First-principles data

1. bare W(110) surface, tetraisopropoxohafnium adsorbed on a full inhibitor layer of aniline (bound by aniline → C6H6N* + ½ H2; 2.0 per nm²), less one molecule per cell,, 1.48 nm² cell: transition-state theory on r²SCAN+rVV10 (remark: not checked against measurements; with estimated vibrations) Arrhenius activation energy for molecular desorption (250 °C) 3.46 eV, base-10 logarithm of the Arrhenius A factor for non-dissociative desorption in s⁻¹ at 250 °C 22.6, lg(k_des/s⁻¹), molecular desorption, T = 150 °C -18.6, lg(k_des/s⁻¹), molecular desorption, T = 250 °C -10.7, lg(k_des/s⁻¹), molecular desorption, T = 350 °C -5.4
2. a-SiO₂ with a surface OH coverage of 4.1 per nm², inhibitor layer of 1-hexyne (bound by BuCCH + H* → C6H11*), 1.45 nm² cell: ωB97M-V//r²SCAN+rVV10 (remark: r2SCAN+rVV10 missed its lab check on layers' densities and losses; one patch of a glass that a learned potential made; the slab has a lower form; this layer may not form) θ_sat, until sites run out or further molecules gain over 0.7 eV less than the first 3.4 molecules per nm²
3. substitutional Cl at the O site in a-InGaZnO with In:Ga:Zn = 5:1:6, at an O site originally bonded to Zn at 1.94 Å, Zn at 1.97 Å, Zn at 2.03 Å, In at 2.10 Å: HISS (remark: a learned potential made the glass; not checked against measurements; one site in one model) reaction energy ΔE for V_O (charge 0) + ½Cl₂ → filled site (charge +1) with EF at the conduction band minimum (negative if favourable) -2.00 eV, reaction energy ΔE for V_O (charge +2) + ½Cl₂ → filled site (charge +1) with EF at the conduction band minimum (negative if favourable) -2.09 eV
4. hexagonal MoP in P6̄m2, freestanding 1.75 nm (0001) film, 11 atomic layers, both faces Mo-terminated, with 5.5 F atoms/nm² adsorbed in an ordered layer on the top face, 300 K, current along [11-20], by projection on atomic spheres: DFT (r2SCAN) fraction of the ballistic conductance carried by layer 6 from the top (P) 0.8 %, fraction of the ballistic conductance carried by layer 7 from the top (Mo) 11.3 %, fraction of the ballistic conductance carried by layer 8 from the top (P) 0.8 %, fraction of the ballistic conductance carried by layer 9 from the top (Mo) 15.7 %, fraction of the ballistic conductance carried by layer 10 from the top (P) 0.6 %, fraction of the ballistic conductance carried by layer 11 from the top (Mo) 16.0 %
5. In-Zn-O in the amorphous phase (In:Zn at. ratio 1:1), In atom (neighbours O at 2.04, 2.16, 2.31 and 2.41 Å; nearest metal Zn at 3.22 Å; 1.83 Å from the defect) with the most spin in its sphere at an O vacancy (charge +1; the missing O was bonded to 1 In and 3 Zn; nearest metals In at 1.8 Å, Zn at 1.9 Å, Zn at 2.2 Å, Zn at 2.6 Å and Zn at 3.3 Å): LAK on r²SCAN geometries (remark: a learned potential made the glass; it may ionize in a larger cell; this form is never the stable one in HSE06) l = 0 component of the spin population in the atom's PAW augmentation sphere 0.127 electrons, spin-up minus spin-down p occupancy of the atom's PAW sphere 0.082 electrons, nd↑ − nd↓ in the atom's PAW sphere -0.002 electrons
6. Al in place of one Rh atom in the top plane of the Rh(111) surface: r²SCAN+rVV10 on rescaled rev-vdW-DF2 geometries (remark: the same calculation in rev-vdW-DF2 missed its lab check on pure metals; the slab may have a lower magnetic state) formation energy of substitutional Al on the Rh site (referenced to the elemental solids) -2.17 eV, energy of segregation from the corresponding site 4.3 Å deep to this site (negative if favorable) -0.42 eV
7. w-Al₀.₇₅Sc₀.₂₅N:In with In at 12.5% of cation sites, stress-free, one quasi-random Al30Sc12In6N48 cell: r²SCAN+rVV10 cell volume divided by the number of cation sites 23.61 Å3, c/a 1.564, mean dimensionless internal parameter, u 0.3886
8. amorphous InGaZnO4, In atom (bonded to 5 O at 2.02 to 2.63 Å), defect-free, quenched sample 7: DFT (r2SCAN) (remark: such values missed their lab check, which had only other elements; a learned potential made the glass; the sign means little, as η is near 1) indium-115 quadrupolar coupling C_Q 44 MHz, asymmetry parameter η of the electric field gradient tensor 0.97
9. vacant Zr site on the Al/Zr-terminated (001) facet of ZrAl (structure type CrB), ideal cut: RPBE (remark: the same calculation in r2SCAN missed its lab check on pure metals' adatoms; its lowest form is Al vacancy plus Al on Zr's site; uses lower magnetic states in which it wasn't relaxed; this ideal face wouldn't be stable in equilibrium) Em∥, migration barrier in the [100] direction 1.87 eV, Ea of diffusion ∥ [100], formation energy included, stoichiometric crystal at 300 °C 2.57 eV, diffusion barrier along [100] measured from the lowest-energy metastable state on the pathway 1.43 eV
10. amorphous Al2O3 with 7.2 F per nm², surface Al atom (bonded to F and 4 O, and to O of the adsorbate; 1.7 Å below the adsorbate-free surface's top heavy atom) beside intact adsorbed iPrOH, coverage 0.90 per nm²: r²SCAN ΔSCF on r²SCAN+rVV10 geometries (remark: its lab check passed, but had no case like this; one small patch, and a learned potential made the glass; the surface is metastable, as it has a lower form) ΔBE(Al 2p3/2) vs. the substrate peak 0.66 eV, initial-state contribution to the Al 2p3/2 core-level shift relative to the substrate peak 0.51 eV, Al 2p3/2 final-state shift vs. the substrate line 0.15 eV
11. the aqueous cleavage of the Ga-Sb bond of GaCl2(H2O)-SbH2 (a cluster model of GaSb) by HF, 3 further explicit waters, etchant at 1 mol/L, a path on which the metal first binds the new group: ωB97M-V/SMD//B3LYP-D4 (remark: this method missed its lab check; includes the metal's uptake of water; the metal may hold too few waters) reactant complex (RC) electronic energy relative to infinitely separated reactants -47.9 kJ mol⁻¹, electronic energy of TS1 (Ga–F bond formation and H transfer) relative to the separated reactants -19.0 kJ mol⁻¹, electronic energy of the first intermediate (bond intact, new non-water ligand on the metal) relative to the separated reactants -59.4 kJ mol⁻¹, Eel(TS2, H transfer) − Eel(separated reactants) 28.6 kJ mol⁻¹, electronic energy change from separated reactants to the second intermediate, in which the metal has gained a ligand other than water and the bond is still intact -2.1 kJ mol⁻¹, ΔEel of the Ga–Sb bond-breaking transition state TS3 vs. separated reactants 5.0 kJ mol⁻¹
12. a-HfO₂ with a surface OH coverage of 6.7 per nm², reaction tBuCOOH → O2CtBu* + H* (by O-H scission; tBuCOOH = pivalic acid), 1.19 nm² cell: r²SCAN+rVV10 (remark: an unconfirmed saddle; one patch of a glass that a learned potential made; other bonds change too) partial charge of the reacting Hf atom at the transition state from Bader analysis 2.74 e, partial charge of the reacting H atom at the transition state from Bader analysis 0.66 e